CdGaInSe2Te2 [C2]
functional: r2SCAN
mean electronic relative permittivity: 7.373
long-wavelength refractive index (mean over directions): 2.715

CdO6TeTi [P312], in the MgTiTeO6 lattice
functional: LDA
mean electronic relative permittivity: 4.983
long-wavelength refractive index (mean over directions): 2.232
birefringence (extraordinary less ordinary index): -0.296

B2PbSSe3 [C2]
functional: PBEsol
mean electronic relative permittivity: 9.604
long-wavelength refractive index (mean over directions): 3.099

BiCaISr [R3m]
functional: PBEsol
remark: doubtful
mean electronic relative permittivity: 7.720
long-wavelength refractive index (mean over directions): 2.779